compound; functional; Pt height above the topmost atoms of the clean surface [angstrom]; distance of Pt from the ideal lattice position [angstrom]; shortest Pt–Ti distance [angstrom]; Bader charge of the platinum atom [e]; maximum displacement of the host atoms [angstrom]
Pt-for-N substitution at one site 2.1 Å below the TiN(100) surface; rev-vdW-DF2; -1.46; 0.68; 2.27; -1.25; 0.99